Computed values

Calculations on O2 V1(100) surface (P-1, #2) (13.8 Å slab) with PBEsol yield a surface energy γ of 1.1 J/m^2.

Calculations on Pt3 W1(100) surface (Pmmn, #59) (9.1 Å slab) with MS-B86bl yield a density of states within about 0.2 eV of the Fermi energy of 0.762 states/eV per atom.